Computed values

[rev-vdW-DF2] tetragonal Ag₄Cu (space group I4/mmm, No. 139), Cu_Ag⁰ (next to 8 Ag and 4 Cu), 25-atom host supercell: mean density of states in a window of roughly ±0.4 eV centred on EF = 0.265 states/eV per atom